Calculated properties

r2SCAN+D4 gives monoclinic SBr4POCl [P21/m] an energy of formation of -0.6 eV per atom.
DFT (PBE) gives orthorhombic CuGd3S5 [Cmc21] an energy of formation of -1.8 eV per atom.
r2SCAN meta-GGA predicts that tetragonal Ti3Eu2K2O10 [I4/mmm] has an energy of formation of -3.1 eV per atom.
r2SCAN meta-GGA predicts that orthorhombic TaTlS3 [Pna21] has an energy of formation of -0.9 eV per atom.
r2SCAN+U gives ScCrF6 [Imma] an energy of formation of -3.6 eV per atom.
r2SCAN+rVV10 predicts that LuOBr [Pmmn] has an energy of formation of -3.1 eV per atom.
DFT (PBEsol) predicts that β-palladium monohydride has an energy of formation of -0.2 eV per atom.
r2SCAN meta-GGA predicts that V2O2F [C2/c] has an energy of formation of -2.7 eV per atom.
r2SCAN meta-GGA gives rhombohedral Ni9Mg2Y [R-3m] an energy of formation of -0.2 eV per atom.
DFT (PBEsol) predicts that tetragonal V2BiNaO6 [I4mm] has an energy of formation of -2.0 eV per atom.
r2SCAN meta-GGA gives ZrNbN [P4/nmm] an energy of formation of -1.3 eV per atom.
r2SCAN meta-GGA predicts that ZnCo2Se4 [C2/m] has an energy of formation of -0.3 eV per atom.
DFT (PBE) predicts that Y3Sc3NiTe2 [P-62m] has an energy of formation of -0.7 eV per atom.
r2SCAN meta-GGA predicts that tetragonal Hf2BaRaO6 [P4/mmm] has an energy of formation of -3.6 eV per atom.
r2SCAN meta-GGA predicts that triclinic AuBaF7 [P-1] has an energy of formation of -2.2 eV per atom.
r2SCAN meta-GGA gives rhombohedral Pt2Li5 [R-3m] an energy of formation of -0.5 eV per atom.